Simulation summary

RPBE on rescaled r2SCAN geometries predicts that cleavage through a sheet of Zr on Al sites in the (111) plane of Al in Fm-3m (3.63 Zr per nm² or 1 per 4 primitive cells of the plane, neutral cell, cut between atomic planes 2.30 Å apart) (remark: not checked against measurements) has a change in rigid work of separation per Zr atom relative to the pure crystal of 0.37 eV, a critical stress σc for rigid cleavage, estimated at the r²SCAN peak-stress opening of 12.2 GPa and a relative change in peak traction compared with the pure crystal, estimated at the r2SCAN peak opening of 12.4 %.
RPBE on rescaled r2SCAN geometries predicts that cleavage through a sheet of Zr on Cu sites in the (111) plane of Cu in Fm-3m (4.52 Zr per nm² or 1 per 4 primitive cells of the plane, neutral cell, cut between atomic planes 2.06 Å apart) (remark: not checked against measurements) has a change in rigid work of separation per Zr atom relative to the pure crystal of -0.14 eV, a critical stress σc for rigid cleavage, estimated at the r²SCAN peak-stress opening of 16.2 GPa and a relative change in peak traction compared with the pure crystal, estimated at the r2SCAN peak opening of -6.8 %.